Calculated properties

According to Boltzmann equation in PET-OMat, on a structure that the potential relaxed and DFT didn't, rhombohedral SrHgO2 (R-3m) (temperature: 300) has an average κL at 300 K (MLIP, BTE) of 8.56 W/(m·K), a maximum directional lattice thermal conductivity κ_lat at T = 300 K (BTE with MLIP force constants) of 12.37 W/(m·K), a Boltzmann-transport lattice thermal conductivity κl along the poorest-conducting direction at 300 K from a machine-learned force field of 6.65 W/(m·K), a κL anisotropy (max/min) at 300 K from the phonon BTE with an ML potential of 1.86, an isotropic average of κl at 300 K in the absence of isotopic disorder (MLFF-based Boltzmann transport calculation) of 8.61 W/(m·K) and an average phonon linewidth as a percentage of frequency at 300 K from a BTE calculation with a machine learning potential (MLP) of 2.8 %. At the Boltzmann equation in PET-MAD, on a structure that the potential relaxed and DFT didn't level, beta-PtO2 (Pnnm) (temperature: 300) shows an average κL at 300 K (MLIP, BTE) of 54.20 W/(m·K), a maximum directional lattice thermal conductivity κ_lat at T = 300 K (BTE with MLIP force constants) of 76.75 W/(m·K), a Boltzmann-transport lattice thermal conductivity κl along the poorest-conducting direction at 300 K from a machine-learned force field of 42.62 W/(m·K), a κL anisotropy (max/min) at 300 K from the phonon BTE with an ML potential of 1.80, an isotropic average of κl at 300 K in the absence of isotopic disorder (MLFF-based Boltzmann transport calculation) of 55.06 W/(m·K) and an average phonon linewidth as a percentage of frequency at 300 K from a BTE calculation with a machine learning potential (MLP) of 0.5 %.